Task: estimate the r2SCAN+rVV10 result for a vacuum-separated HfO2 (001) slab containing 6 cation layers and constructed from the monoclinic structure (space group P21/c) (26 Å² surface cell, 3 H2O added to each of the top and bottom faces) (remark: not checked against measurements).
Answer: layer-averaged bond length for cation layer 1 (layer 1 outermost, both faces averaged) 2.125 Å, layer-averaged bond length for cation layer 2 (layer 1 outermost, both faces averaged) 2.124 Å and layer-averaged bond length for cation layer 3 (layer 1 outermost, both faces averaged) 2.125 Å

Task: estimate the r2SCAN+rVV10 result for a vacuum-separated Hf0.5Zr0.5O2 (001) slab containing 4 cation layers and constructed from the monoclinic structure (space group P21/c) (alternating Hf and Zr planes, 2 O per surface per 27 Å² cell replaced by 2 F each) (remark: not checked against measurements).
Answer: mean metal–ligand bond distance ⟨d⟩ in metal layer 1 numbered from the termination with the higher vacuum level 2.083 Å, mean metal–ligand bond distance ⟨d⟩ in metal layer 2 numbered from the termination with the higher vacuum level 2.137 Å, mean metal–ligand bond distance ⟨d⟩ in metal layer 3 numbered from the termination with the higher vacuum level 2.137 Å and mean metal–ligand bond distance ⟨d⟩ in metal layer 4 numbered from the termination with the higher vacuum level 2.080 Å

Q: What does r2SCAN+rVV10 give for a vacuum-separated ZrO2 (110) slab containing 8 cation layers and constructed from the monoclinic structure (space group P21/c) (39 Å² surface cell, 3 NH3 added to each of the top and bottom faces) (remark: not checked against measurements)?
A: The layer-averaged bond length for cation layer 1 (layer 1 outermost, both faces averaged) is 2.134 Å, the layer-averaged bond length for cation layer 2 (layer 1 outermost, both faces averaged) is 2.158 Å, the layer-averaged bond length for cation layer 3 (layer 1 outermost, both faces averaged) is 2.141 Å and the layer-averaged bond length for cation layer 4 (layer 1 outermost, both faces averaged) is 2.144 Å.